First-principles data

PbCrO(BO3) (space group #62)
functional: r2SCAN+U
electron density of states mass: 2.7 m_e
effective density of conduction states at 300 K: 1.1e+20 per cm³
distance to the next conduction band of its spin: 0.42 eV
hole mass: 3.0 m_e
hole density of states mass: 3.0 m_e
effective density of valence states at 300 K: 1.3e+20 per cm³

Mg2Pt3In (space group Cmmm)
functional: r2SCAN meta-GGA
states at the Fermi level: 0.20 per eV per atom

La2Pd3PtGa2 (space group #156)
functional: r2SCAN meta-GGA
electrons per atom (filled shells, Pt 5d): 8.9
band centre from the Fermi level (filled shells, Pt 5d): -3.57 eV
electrons per atom (filled shells, Ga 4s): 1.2
band centre from the Fermi level (filled shells, Ga 4s): -6.90 eV
electrons per atom (filled shells, Ga 4p): 2.1
band centre from the Fermi level (filled shells, Ga 4p): -3.01 eV

VFe2Pd8 (space group C2/m)
functional: r2SCAN meta-GGA
resistivity times mean free path along worst axis: 23.3 ×10⁻¹⁶ Ω m²
spin polarisation of current: 47 %

Sr2IrN2 (space group #139)
functional: r2SCAN meta-GGA
calculated band gap with spin-orbit coupling: 0.00 eV

MnZn6 (space group Fm-3m)
functional: r2SCAN meta-GGA
electrons per atom (filled shells, Mn 3d): 6.1
band centre from the Fermi level (filled shells, Mn 3d): -2.53 eV
electrons per atom (filled shells, Zn 3d): 10
band centre from the Fermi level (filled shells, Zn 3d): -7.71 eV

K2PrI5 (space group #62)
functional: r2SCAN+rVV10
remark: 4f levels left out
energy above hull: 0.0 meV/atom
density: 4.50 g/cm³
formation energy with spin-orbit coupling: -1.687 eV/atom

Sc2OsRh (space group Fm-3m)
functional: r2SCAN meta-GGA
permittivity at 633 nm (ε1): -5.5
permittivity at 633 nm (ε2): 11

Bi2NiScO6 (space group #7)
functional: r2SCAN+U
energy of formation: -1.86 eV/atom

CaNiRuB2 (space group #119)
functional: r2SCAN meta-GGA
field gradient Vzz (Ca): -3.42 ×10²¹ V/m²
field gradient's asymmetry (Ca): 0.00
quadrupole coupling size (Ca): 3.37 MHz
highest NQR line (Ca): 0.723 MHz
field gradient Vzz (Ni): 2.25 ×10²¹ V/m²
field gradient's asymmetry (Ni): 0.00

MgMoF5 (space group #15)
functional: r2SCAN+U
mean electron mass: 3.30 m_e

Cs2KCu2Cl6 (space group #12)
functional: r2SCAN meta-GGA
mean spins with what they induce (Cu): 0.50 μB

MnPd4Ag (space group #12)
functional: r2SCAN meta-GGA
net moment: 0.00 μB/atom

Th3Pd4 (space group R-3)
functional: r2SCAN meta-GGA
interband ε2 (0.5 eV): 94
interband ε2 (0.75 eV): 66
interband ε2 (1 eV): 44
interband ε2 (1.25 eV): 32
interband ε2 (1.5 eV): 24
interband ε2 (2 eV): 16

RbKNpO4 (space group #107)
functional: r2SCAN meta-GGA
sizes of spin moments (with spin-orbit coupling, Np): 0.88 μB

LaRhGa (space group Pnma)
functional: r2SCAN meta-GGA
states at the Fermi level per eV per atom of its element (La 5d): 0.58
states at the Fermi level per eV per atom of its element (La 4f): 0.069
states at the Fermi level per eV per atom of its element (Rh 4d): 0.31
states at the Fermi level per eV per atom of its element (Ga 4s): 0.023
states at the Fermi level per eV per atom of its element (Ga 4p): 0.44

CsGd(SeO4)2 (space group #147)
functional: r2SCAN meta-GGA
effective density of valence states at 300 K: 1.5e+21 per cm³
distance to the next valence band of its spin: 0.00 eV
distance to the valence top of the other spin: 0.00 eV

Ti5ZnIn4 (space group #123)
functional: r2SCAN meta-GGA
resistivity times mean free path along worst axis: 87.3 ×10⁻¹⁶ Ω m²
spin polarisation of current: 0.0 %

Rh4AgIn5 (space group #123)
functional: r2SCAN meta-GGA
elastic constant (C11): 202 GPa
elastic constant (C12): 99.9 GPa
elastic constant (C13): 125 GPa
elastic constant (C33): 140 GPa
elastic constant (C44): 50.7 GPa
elastic constant (C66): 65.0 GPa

Zr2ON2 (space group #1)
functional: r2SCAN meta-GGA
distance to the next valence band: 0.02 eV

TaCoSi (space group #62)
functional: r2SCAN meta-GGA
states at the Fermi level: 0.22 per eV per atom

pyrochlore Ho2Sn2O7
functional: HSE06 hybrid DFT
remark: 4f levels left out
calculated band gap: 4.53 eV

Ba3Pt2O7 (space group #9)
functional: r2SCAN meta-GGA
nearest neighbours (Pt–O): 1.90 Å
nearest neighbours (Ba–O): 2.56 Å

Zn2NiTa2O8 (space group #15)
functional: r2SCAN+U
sizes of spin moments (with spin-orbit coupling, Ni): 1.72 μB
net spin moment (with spin-orbit coupling): 2.00 μB per formula unit